compound & space group & experiment & functional & remark & formation energy [eV/atom] \\
\hline
AlPt₂MgCa & I4̄m2 & - & LDA & doubtful: it includes the strain energy of another functional's geometry & -0.89 \\
Cs₂GeSeTe & P2₁/m & - & r2SCAN & doubtful: it includes the strain energy of another functional's geometry & -0.87 \\
Sn₃AlIr₂Cd₂ & Cm & - & r2SCAN & - & -0.25 \\
PtSn₂S₆ & C2/m & - & GAM & doubtful: it includes the strain energy of another functional's geometry & -0.20 \\
Cd₄S₂SeTe & Amm2 & - & PET-OMat-S (machine-learned potential) & - & -0.57 \\
SnAl₂Se & I4̄2d & - & PET-OMAD-S+D3(BJ) (machine-learned potential) & - & -0.14 \\
PdFe₂Ti₃ & P4/mmm & - & r2SCAN+rVV10 & - & -0.33 \\
CoAl & P3m1 & CoAl (ξ): formation enthalpy = -110 kJ/mol & HSE06 & doubtful: it includes the strain energy of another functional's geometry & -0.19 \\
BiAlPt₂Zr₂ & I4̄2d & - & r2SCAN & - & -1.04 \\
ordered PbS₀.₅Se₀.₅ & Cmmm & - & HSE06 & - & -0.58 \\
InAl₂GaMg₂O₈ & Cm & - & r2SCAN & - & -2.74 \\
andalusite-type Al₂GeO₅ & - & - & PBEsol+D3(BJ) & doubtful: it includes the strain energy of another functional's geometry & -2.56 \\